Simulation summary

| compound | space group | theory | result |
|---|---|---|---|
| CaScSb | I4/mmm | r²SCAN+rVV10 | density 4.19 g/cm³; energy above competing phases -3 meV/atom; cohesive energy 4.08 eV/atom; states at Fermi level 0.49 per eV per atom |
| BiSn7O16 | Immm | r²SCANh | density 7.27 g/cm³; energy above competing phases 46 meV/atom |
| YPd2O4 | I41/a | r2SCAN meta-GGA | density 7.35 g/cm³; energy above competing phases -20 meV/atom; cohesive energy 5.19 eV/atom; states at Fermi level 0.34 per eV per atom |
| CuAl2-type Ta2Ni | - | r2SCAN meta-GGA | density 15.06 g/cm³; energy above competing phases -58 meV/atom; cohesive energy 7.11 eV/atom; states at Fermi level 0.85 per eV per atom |
| NiAs2O4 | P42/mbc | r²SCAN+U | density 4.70 g/cm³; energy above competing phases -39 meV/atom |
| Zr2Ta4Al7 | R-3m | r2SCAN meta-GGA | density 8.25 g/cm³; energy above competing phases 23 meV/atom; cohesive energy 5.68 eV/atom; states at Fermi level 0.59 per eV per atom |
| Ba2GaN | Cmcm | r2SCAN meta-GGA | density 5.23 g/cm³; energy above competing phases 199 meV/atom; cohesive energy 3.35 eV/atom; states at Fermi level 0.63 per eV per atom |
| SnAs3 | R-3m | r2SCAN meta-GGA | density 5.84 g/cm³; energy above competing phases 0 meV/atom; cohesive energy 3.01 eV/atom; states at Fermi level 0.22 per eV per atom |